a-GaZnO (Ga:Zn = 2:1), Ga atom (bonded to 4 O at 1.81 to 1.87 Å) (the 2nd highest in coupling of 3 such), undefected host, quenched structure no. 5 / LAK on r2SCAN geometries (remark: such values missed their lab check; a learned potential made the glass) / gallium-71 quadrupolar coupling C_Q 14.7 MHz
three-pulse thermal ALD process for Ti$_{5}$Si$_{3}$ with Ti(C$_{6}$H$_{6}$)$_{2}$ first, SiCl$_{4}$ second and H$_{2}$ third on Si- and Ti-co-terminated Ti$_{5}$Si$_{3}$(0001), doses: 10 Pa for 2 s then 100 Pa for 10 s then 100 Pa for 10 s, with 5 s purges / a mean-field microkinetic model on RPBE//rev-vdW-DF2 (worse than guessing on published processes) (remark: this model missed its lab check; growth from the precursor alone may be false; the model has no sink for the precursor's carbon, so any that stays limits growth; some by-products' volatility is assumed; no growth of Ti5Si3; that may be false, as this functional puts deposition too far uphill; not yet steady) / net growth per cycle (GPC) of Si at 200 °C 0.00 atoms/nm² / net growth per cycle (GPC) of Ti at 200 °C -0.0095 atoms/nm²
reaction Al(C2H5)* + H* → Al* + C2H6* on Al-terminated D023-ZrAl3(110) / RPBE//rev-vdW-DF2 / activation energy E$_{a}$ (reference: reactants adsorbed separately) 1.84 eV
a-GaZnO (Ga:Zn = 1:5), O atom (neighbours Zn at 1.92 Å (which has 4 O), Zn at 1.96 Å (4 O), Zn at 2.04 Å (5 O), Zn at 2.07 Å (4 O)), undefected host, quenched structure no. 3, broadening width 1 eV, energies corrected to reproduce the experimental peak in ZnO / r2SCAN with a full core hole (remark: such values missed their lab check; a learned potential made the glass) / photon energy at which the O K-edge absorption cross section first reaches 0.25 Mb 532.03 eV / centre of gravity of the oxygen K-edge X-ray absorption spectrum over 528–548 eV 538.52 eV / O K-edge XANES peak energy (peak 1 of 2) 535.4 eV / E$_{peak}$ (O K-edge XAS, 2nd of 2 peaks) 545.4 eV
a-In–Ga–Zn–O with cation ratio In:Ga:Zn = 1:4:1, O atom (bonded to 1 In and 2 Ga; 2.53 Å from the defect) at an O vacancy (charge +2; the missing O was bonded to 2 Ga and 1 Zn; nearest metals Ga at 1.6 Å, Ga at 2.4 Å, Zn at 2.7 Å, Ga at 3.0 Å and Ga at 3.5 Å) / r²SCAN (remark: such values missed their lab check; a learned potential made the glass; includes a lasting rearrangement of the glass) / C_Q (e²qQ/h) of ¹⁷O 4.05 MHz / asymmetry parameter η of the electric field gradient tensor 0.52
WO$_{3}$ (P2$_{1}$/c), iron interstitial / r²SCAN / iron Bader net charge at a total defect charge of +5 1.95 e / iron Bader net charge at a total defect charge of +4 1.89 e / iron Bader net charge at a total defect charge of +3 1.88 e / iron Bader net charge at a total defect charge of +2 1.57 e
a-SiO$_{2}$ terminated by OH at an areal density of 4.1 nm⁻², band of the Si-O stretch of OH bonded to Si (mixed with the bend of OH bonded to Si; the lower in wavenumber of 2 such; one mode per cell) at the reacting site after the step O-H* + Si(nPr)Cl3 → O-Si(nPr)Cl2* + HCl, in-plane cell area of 1.5 nm² / r2SCAN+rVV10 (remark: one small patch, and a learned potential made the glass; the product may have lower forms) / average length of the stretching bonds 1.627 Å / bond-parallel Cartesian force constant k$_{∥}$ between the two bonded atoms 26.4 eV/Å² / contrib. of named motion to band 35 %
RhCl(CO)2 adsorbed on Si-terminated MnP-type RhSi(011) (axes b < a < c) precovered with 7.6 CH3 per nm², in-plane cell area 1.58 nm² / r2SCAN+rVV10//rev-vdW-DF2 (remark: the same calculation in rev-vdW-DF2 missed its lab check on clean surfaces; the surface itself rearranges; the layer rearranges into a higher form than its reference, and a lower one may exist; it may split as it lands; the search may have missed a lower arrangement of the layer) / adsorption energy difference from the bare surface (positive if weaker) 1.68 eV
a-InZnO (In:Zn = 2:1), O atom (bonded to 3 In and 1 Zn; 3.28 Å from the defect) at an O vacancy holding one H (charge +1; as H on metal; the missing O was bonded to 3 In and 1 Zn; nearest metals Zn at 2.0 Å, In at 2.1 Å, In at 2.2 Å, In at 2.8 Å and In at 3.5 Å) / r²SCAN (remark: such values missed their lab check; a learned potential made the glass) / C_Q (e²qQ/h) of ¹⁷O 1.69 MHz / asymmetry parameter η of the electric field gradient tensor 0.19
a-InGaO (In:Ga = 3:1), Ga atom (bonded to 4 O; 3.43 Å from the defect) at an O vacancy holding one H (charge +1; as H on metal; the missing O was bonded to 2 In and 2 Ga; nearest metals Ga at 1.9 Å, In at 2.3 Å, Ga at 2.4 Å, In at 2.5 Å and Ga at 3.4 Å) / HSE06 on r2SCAN geometries (remark: such values missed their lab check; a learned potential made the glass; the structure isn't a minimum in HSE06; includes a lasting rearrangement of the glass) / gallium-71 quadrupolar coupling C_Q 14.5 MHz
amorphous In-Ga-Zn oxide (In:Ga:Zn = 2:1:2), Ga atom (bonded to 4 O; 3.85 Å from the defect) at an O vacancy (charge +2; the missing O was bonded to 2 In, 1 Ga and 1 Zn; nearest metals Zn at 2.0 Å, Ga at 2.5 Å, In at 2.6 Å, In at 2.7 Å and Ga at 2.8 Å) / r²SCAN (remark: not checked against measurements; a learned potential made the glass; without the cell's charged background, about 0.2 eV higher per unit of positive charge; with the core hole its sign may differ) / initial-state chemical shift of the Ga 1s binding energy from its mean in the defect-free film 0.27 eV / Ga 1s binding energy shift in the initial-state approximation, relative to the same atom without the defect 0.14 eV
Mo (Im-3m), Ni-C pair (Ni on Mo's site and interstitial C), 108-site supercell, 1.96 Å apart, sharing 4 host neighbours, C beside 4 Mo / r²SCAN / change in relaxation volume upon pair formation 0.4 Å3 / maximum host-atom displacement 0.36 Å / q$_{Bader}$(Ni) -0.19 e / minimum Ni-Mo distance 2.76 Å / offset Δr(Ni) from the lattice site 0.17 Å / q$_{Bader}$(C) -1.38 e
wurtzite AlN, calcium–hydrogen complex (Ca$_{\mathrm{Al}}$–H$_{\mathrm{i}}$), total magnetic moment 1 μB for q = -1 and 0 μB for q = -2 / HISS (remark: one charge is never the lowest (negative U); the pair isn't bound at some charges; from an extrapolated curve; such barriers missed their lab check, and real ones can be far lower) / classical hole capture barrier at charge -2 from the configuration coordinate diagram 1.19 eV
a bilayer of PtSSe (Se-Pt-S from the bottom) on HfS2 in AbC AbC stacking, sites lettered from the bottom, anions in capitals, strained to a common lattice / rev-vdW-DF2 (remark: not checked against measurements) / E$_{v}$ vs. top-surface vacuum level -6.559 eV / conduction band minimum relative to the top vacuum level -6.068 eV
HfSiO4 (I41/amd), Ti on Hf's site, net spin 1 μB at charge +1 and 0 μB at charge 0 / HSE06 (remark: from an extrapolated curve; such barriers missed their lab check, and real ones can be far lower) / classical hole capture barrier at charge 0 from the configuration coordinate diagram 0.27 eV / Marcus barrier for valence-band hole capture by the 0 charge state 0.28 eV
polar orthorhombic ZrO$_{2}$ (space group Pca2_1) with 6.25% of the cations replaced by Al and 3.12% of the anions replaced by Cl, zero external stress, one Zr$_{30}$Al$_{2}$O$_{62}$Cl$_{2}$ SQS supercell, one domain, index 1 for the long axis and 3 for the polar axis, pointing along P relative to fluorite / HSE06 (remark: not checked against measurements) / elastic stiffness constant C$_{11}$ 232 GPa / elastic stiffness constant C$_{22}$ 369 GPa / elastic stiffness constant C$_{33}$ 368 GPa / elastic stiffness constant C$_{23}$ 119 GPa / elastic stiffness constant C$_{13}$ 52 GPa / elastic stiffness constant C$_{12}$ 91 GPa
Hf$_{2}$Si$_{2}$O$_{5}$N$_{2}$ in non-crystalline form, one triplet O2 molecule, static structure, most stable location in one simulation box, center-to-nearest-atom distance in undisturbed glass: 2.35 Å, shortest contact: O···Hf 2.07 Å / r2SCAN+rVV10 (remark: a learned potential made the glass; the search can miss sites where the gas takes an electron or reacts; the gas is partly an ion, which semilocal DFT favours; some of the gas's spin passes to the glass) / net Bader charge on the molecule -0.90 e / fraction of the gas-phase spin moment remaining localized on the molecule 0.41 / bond length r of the molecule 1.338 Å / maximum atomic displacement of the glass 0.42 Å / glass deformation energy E$_{def}$ 1.36 eV
amorphous Ru$_{46}$W$_{28}$N$_{26}$ with one W atom replaced by Si, site average / RPBE on r2SCAN geometries (remark: not checked against measurements; a learned potential made the glass; only 2 sites gave a value) / ΔE$_{sub}$, reference: bulk Si, bulk W 0.35 eV
hexagonal GaN, arsenic–scandium complex (As$_{\mathrm{N}}$–Sc$_{\mathrm{Ga}}$), charge +2, spin 1, about Cs symmetry, nucleus: Ga with 3 N at 1.89 to 1.91 Å and 1 As at 2.39 Å, 2.39 Å from the atom with the most spin / PBEsol on HSE06 geometries / C$_{Q}$(⁶⁹Ga) 40.1 MHz / Voronoi spin population of the atom 0.053 electrons
a-GaZnO (Ga:Zn = 1:2), O atom (bonded to 1 Ga and 2 Zn; 2.79 Å from the defect) at an O vacancy holding one H (charge -1; as H on metal; the missing O was bonded to 1 Ga and 2 Zn; nearest metals Zn at 1.5 Å, Ga at 1.6 Å, Zn at 1.9 Å, Ga at 3.2 Å and Zn at 3.2 Å) / r²SCAN (remark: not checked against measurements; a learned potential made the glass; metals trap two of the electrons, and in HSE06 such forms are almost never as stable as charge +1; without the cell's charged background, about 0.2 eV higher per unit of positive charge; with the core hole its sign may differ) / initial-state chemical shift of the O 1s binding energy from its mean in the defect-free film -0.79 eV / O 1s binding energy shift in the initial-state approximation, relative to the same atom without the defect 0.01 eV
the aqueous oxidation of the Ge-Si bond of GeH2(SiH3)-SiH3 (a cluster model of SiGe) by H2O2, 2 further explicit waters, etchant at 1 mol/L, multistep oxidation / B3LYP-D4/C-PCM (remark: this method missed its lab check; ωB97M-V's barriers for Ge and SiGe are far above those from measured etch rates) / G(top) − G(bottom) at 25 °C for the two points that set the ωB97M-V barrier 132.9 kJ mol⁻¹
the gas-phase protolysis SnCl2 + PH3 → Sn(PH2)Cl + HCl / PW6B95-D3(BJ)//ωB97X-D3(BJ) / enthalpy change of the reaction at 298 K 92.3 kJ mol⁻¹
Gd:Hf$_{0.5}$Zr$_{0.5}$O$_{2}$ in the antipolar Pbca phase, 12.5 cation% Gd, with compensating V_O on 3.12% of O sites, polar-phase (001) in-plane lattice, ε$_{∥}$ = -2%, this phase in its lowest-energy epitaxial orientation, single quasirandom Hf$_{14}$Zr$_{14}$Gd$_{4}$O$_{62}$ supercell / HSE06 on r2SCAN+rVV10 geometries (remark: not checked against measurements; 4f levels left out) / calculated band gap (counting any defect levels) 5.34 eV
cubic Y$_{2}$O$_{3}$ (Ia$\bar{3}$), vacancy–vacancy complex (Vac$_{\mathrm{O}}$–Vac$_{\mathrm{Y}}$), charge -2, spin 1/2, on the Y site with 6 O at a mean 2.28 Å, about C1 symmetry, nucleus: O with 4 Y at 2.25 to 2.30 Å, 6.26 Å from the atom with the most spin / r2SCAN on HSE06 geometries / nuclear quadrupole coupling constant of ¹⁷O -0.88 MHz / Voronoi spin population of the atom 0.012 electrons